PET-OMat-S (machine-learned potential) gives Zr2Ge [I4/mcm, #140] a bulk elastic modulus of 120 GPa.
PET-MAD-S 1.6 (machine-learned potential) predicts that Pb8SSe3Te4 [R-3m, #166] has a bulk elastic modulus of 44 GPa.
PET-OMat-S (machine-learned potential) predicts that SrMgAgSi2 [I-4m2, #119] has a bulk elastic modulus of 59 GPa.
GGA-PBEsol predicts that AgHg2InSe3S [Cm] has a bulk elastic modulus of 46 GPa.
GGA-PBEsol gives CsPdBr3 [C2/m, #12] a bulk elastic modulus of 9 GPa.
PET-OMat-S (machine-learned potential) predicts that EuMg6In2 [P4/mmm, #123] has a bulk elastic modulus of 34 GPa.
GGA-PBEsol gives HgAlTeI [P3m1, #156] (remark: doubtful: it relaxed to a cell whose proportions differ from the given one's by over 8%) a bulk elastic modulus of 15 GPa.
SevenNet-0 (machine-learned potential) predicts that PdCuNiSn2 [P3m1, #156] has a bulk elastic modulus of 112 GPa.
GGA-PBEsol gives BeZnHg4TeSe5 [Cm, #8] a bulk elastic modulus of 54 GPa.
PET-OMAD-S (machine-learned potential) gives Y2PtAg [Fm-3m, #225] a bulk elastic modulus of 98 GPa.
SevenNet-l3i5 (machine-learned potential) gives La2SbTe [R-3m, #166] a bulk elastic modulus of 50 GPa.
PET-MAD-S 1.6 (machine-learned potential) gives Au2PtIn [I4/mmm, #139] a bulk elastic modulus of 128 GPa.
GGA-PBEsol predicts that Zr8Pt2CuNi [I4/mmm, #139] has a bulk elastic modulus of 136 GPa.
GGA-PBEsol gives Cs2SnSb2 [Ibam] a bulk elastic modulus of 14 GPa.
GGA-PBEsol predicts that Nb3Se [Pm-3n, #223] has a bulk elastic modulus of 176 GPa.
PET-OMat-S (machine-learned potential) gives LuAgSeTe [R-3m] a bulk elastic modulus of 55 GPa.